According to MS-B86bl, BaSrZnGe (Amm2) has a volume per atom of 33 A^3/atom.
According to r²SCAN+SOC, Lu4Pt4AlGa (C2/m) has a density of states N(E) averaged over approximately EF ± 0.4 eV of 0.565 states/eV per atom and a ΔH_mix relative to Lu2Pt2Al (Immm) and Lu2Pt2Ga (Immm) of -1.999 meV atom⁻¹.
According to DFT-PBEsol, CrAlCl6 (R-3) (remark: without LO-TO splitting) has a highest phonon wavenumber at q = 0 (without LO–TO splitting) of 331 cm⁻¹.
At the MACE-MPA-0 (machine-learned potential) level, BaSrZn2O2S2 (P3m1) shows a lowest ω_opt(Γ) (< 0 if imaginary) of 51.05 cm⁻¹.